Computed values

Task: estimate the PBEsol result for Th₂TcAl₃ (P6₃/mmc) (compare: mixture).
Answer: band gap calculated with the PBEsol functional 0.00 eV